First-principles data

1. Ru2PtGa3 (No. 65): PBEsol (remark: without LO-TO splitting) maximum zone-center phonon frequency (no LO-TO splitting) 246 cm⁻¹
2. MnFe2CoNi2 (No. 99): PBEsol (remark: without LO-TO splitting) maximum zone-center phonon frequency (no LO-TO splitting) 297 cm⁻¹
3. Ag5Cu2 (No. 166): PBEsol (remark: without LO-TO splitting) maximum zone-center phonon frequency (no LO-TO splitting) 240 cm⁻¹
4. Na2TiNi2S4 (C2/m): r2SCAN (remark: without LO-TO splitting) maximum zone-center phonon frequency (no LO-TO splitting) 350 cm⁻¹
5. RhNi3Al4 (No. 123): PET-OMat-S (machine-learned potential) (remark: without LO-TO splitting) maximum zone-center phonon frequency (no LO-TO splitting) 374 cm⁻¹
6. La2Ti2O7 (C2/m): PBEsol (remark: without LO-TO splitting) maximum zone-center phonon frequency (no LO-TO splitting) 835 cm⁻¹
7. KIn2ClBr2 (I4/mmm): PBEsol (remark: without LO-TO splitting) maximum zone-center phonon frequency (no LO-TO splitting) 130 cm⁻¹
8. ScBiSb2Se6 (Cm): LDA (remark: without LO-TO splitting) maximum zone-center phonon frequency (no LO-TO splitting) 244 cm⁻¹
9. Mn2Fe5Co (No. 107): PBEsol (remark: without LO-TO splitting) maximum zone-center phonon frequency (no LO-TO splitting) 312 cm⁻¹
10. Cs2AgCuO4 (No. 38): PBEsol (remark: without LO-TO splitting) maximum zone-center phonon frequency (no LO-TO splitting) 624 cm⁻¹
11. Ti2IrGe2 (No. 12): PET-OMat-S (machine-learned potential) (remark: without LO-TO splitting) maximum zone-center phonon frequency (no LO-TO splitting) 265 cm⁻¹
12. RbKSc2As2O (No. 107): SevenNet-l3i5 (machine-learned potential) (remark: without LO-TO splitting) maximum zone-center phonon frequency (no LO-TO splitting) 309 cm⁻¹
13. YScAs (No. 129): PBEsol (remark: without LO-TO splitting) maximum zone-center phonon frequency (no LO-TO splitting) 282 cm⁻¹
14. BeZnS2 (No. 122): PET-OMat-S+D3(BJ) (machine-learned potential) (remark: without LO-TO splitting) maximum zone-center phonon frequency (no LO-TO splitting) 578 cm⁻¹
15. Ca3MnGa3Ge2 (No. 189): PBEsol (remark: without LO-TO splitting) maximum zone-center phonon frequency (no LO-TO splitting) 235 cm⁻¹
16. Sn4GeTe5 (No. 79): PET-OMAD-S (machine-learned potential) (remark: without LO-TO splitting) maximum zone-center phonon frequency (no LO-TO splitting) 116 cm⁻¹
17. KNaC2 (Pnma): PBEsol (remark: without LO-TO splitting) maximum zone-center phonon frequency (no LO-TO splitting) 1854 cm⁻¹
18. VMo4GeSi2 (No. 140): PET-OMat-S (machine-learned potential) (remark: without LO-TO splitting) maximum zone-center phonon frequency (no LO-TO splitting) 402 cm⁻¹
19. Pt2Pd7 (P-62m): PET-OMAD-S (machine-learned potential) (remark: without LO-TO splitting) maximum zone-center phonon frequency (no LO-TO splitting) 208 cm⁻¹
20. Ba2ScO4 (No. 139): MACE-MPA-0 (machine-learned potential) (remark: without LO-TO splitting) maximum zone-center phonon frequency (no LO-TO splitting) 421 cm⁻¹
21. Y3CuZn2 (No. 123): PBEsol (remark: without LO-TO splitting) maximum zone-center phonon frequency (no LO-TO splitting) 156 cm⁻¹
22. MnFe2Co2 (No. 69): MEAM (force field) (remark: without LO-TO splitting) maximum zone-center phonon frequency (no LO-TO splitting) 282 cm⁻¹
23. Sr2CaIn2As4 (No. 12): MACE-MPA-0 (machine-learned potential) (remark: without LO-TO splitting) maximum zone-center phonon frequency (no LO-TO splitting) 201 cm⁻¹
24. CoNi4Cu5 (No. 12): EAM (force field) (remark: without LO-TO splitting) maximum zone-center phonon frequency (no LO-TO splitting) 301 cm⁻¹